InMnF4 [No. 215] by MACE-MPA-0 (machine-learned potential) -> volume 19.0 Å^3/atom
Cs2PbZnBr6 [No. 25], external pressure of 1 GPa by DFT (LDA) -> calculated minimum vertical band gap 1.788 eV
MnGa2Ge [No. 136] by DFT (PBE) -> volume 16.6 Å^3/atom
HfMn6Sn6 [P6/mmm], -0.75% biaxial strain in the (0001) plane by DFT (PBE) -> (0001) out-of-plane strain 0.308 %
Rb2HgF4 [No. 139], external pressure of 2 GPa by GLLB-SC -> harmonic mean of the directional hole effective masses 0.882 m_e
Al3PAsSb [No. 156], -1.5% (0001) biaxial strain by LAK -> volume 24.2 Å^3/atom
HgZnSSe [No. 160], +2% (0001) biaxial strain by DFT (PBE) -> strain energy per atom 4.614 meV atom⁻¹, mean biaxial stress (tension positive) 1.620 GPa
hexagonal lanthana [No. 164], +1% biaxial strain in (0001), no Poisson relaxation by hybrid DFT (HSE06) -> calculated band gap 5.19 eV; vs expt.: unstrained La2O3 (P-3m1): band gap = 5.9 eV